ZnTe [P6422], Sn substituting for Zn, 1 in 12 | MS1 (remark: doubtful: it includes the strain energy of another functional's geometry) | energy of substitution 0.97 eV
PtPb2 [I4/mcm], (1 0 0) surface, 13.9 Å thick layer | AM05 | E_surf 0.57 J/m²
BaBiSb [C2/c] | DFT (PBEsol) | calculated energy gap 0.00 eV
HfZrSe3Te [P-3m1], neutral hafnium vacancy defect, 36-site supercell, all Δμ = 0 relative to the elemental phases | rVV10 | ΔEf 6.51 eV
CaMo6Te6 [P-6], neutral interstitial tellurium, supercell of 26 atoms | HSE06 hybrid DFT (remark: doubtful: a hybrid seldom loses a moment, so this one has probably kept a false state from its start) | calculated gap between the highest occupied and lowest unoccupied levels 0.000 eV | net spin magnetization integrated over the cell 0.001 μ_B | maximum site-projected spin moment 0.734 μ_B
FePd2O6, neutral palladium antisite on the iron site in a sheet, supercell of 36 atoms | r2SCAN+rVV10 (remark: doubtful: the cells may differ in a second way, such as a distortion that only some of them made, so their differences needn't come from the stated change) | VBM depth below vacuum 7.41 eV
ZrTi3Pt4Pd8 [I4/mmm] | MS-B86bl | calculated energy gap 0.00 eV
SrSnO3 (strontium stannate) [Imma], tungsten-on-tin substitution, 1 out of 6 | BEEF-vdW (remark: doubtful: the moment doesn't fit the electron count, so bands are partly filled on this k-mesh) | net spin magnetization integrated over the cell 1.781 μ_B | maximum site-projected spin moment 1.279 μ_B
Y2BiTe [R-3m], iodine-on-tellurium substitution, 1 out of 7 | r2SCAN+rVV10 | energy of substitution 1.22 eV
tetragonal tungsten trioxide [P4/ncc], magnesium-on-tungsten substitution, 1 out of 8 | HSE06 hybrid DFT | calculated gap between the highest occupied and lowest unoccupied levels 0.000 eV | maximum site-projected spin moment 1.083 μ_B
MgIr2 [P63/mmc], (10-10) surface, 4.5 Å film | r2SCAN+SOC | electronic density of states near the Fermi level (within about 0.2 eV) 0.732 states/eV per atom
SrCr2As2 [I4/mmm], neutral Cr vacancy, 25-atom cell | HSE06 hybrid DFT (remark: not the ground state) | electronic density of states near the Fermi level (within about 0.4 eV) 0.309 states/eV per atom | spin polarization around the Fermi energy 41.12 % | net spin magnetization integrated over the cell 31.18 μ_B | maximum site-projected spin moment 3.401 μ_B
IrPdSi2 [P2_1/m], (0 0 1) surface, 12.1 Å thick layer | DFT (PBEsol) | electron work function 4.69 eV
Mg2HgZnTe4 [P3m1], (11-20) surface, 11.2 Å film | SG4 | VBM depth below vacuum 5.23 eV
SrMg4Ag2 [P4_2/mnm], (0 0 1) surface, 4.6 Å thick layer | SCAN+rVV10 (remark: doubtful) | electronic density of states near the Fermi level (within about 0.2 eV) 0.516 states/eV per atom
AgPtCuAl5 [Cmcm] | r2SCAN meta-GGA | average distance from Pt to its 12 nearest neighbors 2.765 angstrom
SrLaAu3 [Cmcm], (010) surface, 14.3 Å film | r2SCAN meta-GGA (remark: doubtful) | electron work function 2.63 eV
Ba2CN2I2 [C2/m], (010) surface, 11.9 Å film | HISS (remark: doubtful: the cells may differ in a second way, such as a distortion that only some of them made, so their differences needn't come from the stated change) | VBM depth below vacuum 6.01 eV
BeO (beryllium oxide) [P6_3/m], (0001) surface, 6.9 Å thick layer | r2SCAN meta-GGA | VBM depth below vacuum 7.73 eV
GaN (gallium nitride), (110)-oriented film, approx. thickness 8 Å, Al instead of the outermost Ga | DFT-LDA | VBM depth below vacuum 4.69 eV
In2B2As3Sb [Cm] | r2SCAN meta-GGA | formation energy per atom 0.10 eV per atom
MnNiP [P4/nmm], (1 0 0) surface, 8.4 Å thick layer | DFT-LDA (remark: doubtful: it includes the strain energy of another functional's geometry) | E_surf 1.71 J/m²
AgCu [Cmmm], (0 0 1) surface, 4.1 Å thick layer | DFT (PBEsol) | calculated energy gap 0.00 eV
BaScAgS2Se [Cmcm], (1 1 0) surface, 7.7 Å thick layer | vdW-DF-C09 | VBM depth below vacuum 4.41 eV